DFT results

With r2SCAN+rVV10, we obtain for TlPbTe2Cl2 (#63) a D_calc of 6.75 g cm⁻³, an energy above the convex hull of competing phases of 65 meV atom⁻¹, an E_coh of 2.97 eV atom⁻¹ and a total density of states (TDOS) at E_F of 0.16 per eV per atom.
Calculations on Tc6RuRh (Amm2) with r2SCAN yield a D_calc of 11.73 g cm⁻³, an E_coh of 6.25 eV atom⁻¹ and a total density of states (TDOS) at E_F of 0.914 per eV per atom.
In the lab, CaP2O6 (phase not stated) shows a density of 2.82 g/cm³ (298 K). With r2SCAN, we obtain for calcium metaphosphate (CaP2O6) (#96) (no spin) a D_calc of 2.54 g cm⁻³ and an E_coh of 5.57 eV atom⁻¹.
With r2SCAN, we obtain for Sr3Sc2O5I2 (#63) a D_calc of 4.68 g cm⁻³, an energy above the convex hull of competing phases of 2 meV atom⁻¹ and an E_coh of 5.64 eV atom⁻¹.
Calculations on AgScTe2 (#166) with r2SCAN+rVV10 yield a D_calc of 6.39 g cm⁻³, an energy above the convex hull of competing phases of 63 meV atom⁻¹ and an E_coh of 3.94 eV atom⁻¹.
In the lab, ZnTe (F-43m) shows a cohesive energy of 2.28 eV per atom (heats of formation). In the lab, ZnTe (zincblende, F-43m) shows a density of 5.72 g/cm³ (300 K). With r2SCAN+rVV10, we obtain for zinc telluride (ZnTe) (#181) a D_calc of 6.29 g cm⁻³, an energy above the convex hull of competing phases of 141 meV atom⁻¹ and an E_coh of 2.49 eV atom⁻¹.
With r2SCAN+rVV10, we obtain for NaBaRh4As4 (#65) a D_calc of 7.14 g cm⁻³, an energy above the convex hull of competing phases of -9 meV atom⁻¹, an E_coh of 4.66 eV atom⁻¹ and a total density of states (TDOS) at E_F of 0.36 per eV per atom.
With r2SCAN, we obtain for LiHgGaF6 (P-31c) a D_calc of 5.89 g cm⁻³, an energy above the convex hull of competing phases of -6 meV atom⁻¹ and an E_coh of 3.68 eV atom⁻¹.
Calculations on Tc3Ru (#221) with r2SCAN yield a D_calc of 11.65 g cm⁻³, an energy above the convex hull of competing phases of 97 meV atom⁻¹, an E_coh of 6.22 eV atom⁻¹ and a total density of states (TDOS) at E_F of 0.96 per eV per atom.
With r2SCAN+rVV10, we obtain for Ba2SrSbN (#63) a D_calc of 5.30 g cm⁻³, an energy above the convex hull of competing phases of 22 meV atom⁻¹ and an E_coh of 3.92 eV atom⁻¹.
With r2SCAN+rVV10, we obtain for SrMgZnP2 (#156) a D_calc of 3.68 g cm⁻³, an energy above the convex hull of competing phases of 4 meV atom⁻¹ and an E_coh of 3.50 eV atom⁻¹.
With r2SCAN+D4, we obtain for CuHS (Pnma) a D_calc of 4.19 g cm⁻³ and an energy above the convex hull of competing phases of 21 meV atom⁻¹.